First-principles data

A sheet of WMoS2Te2 was studied in PBEsol (remark: doubtful), where its electron affinity (EA) equals 4.8 eV.
Within MACE-MPA-0 (machine-learned potential), orthorhombic HfSnSiGeO₈ [Cmm2] is found to have a ΔHf of -2.4 eV/atom.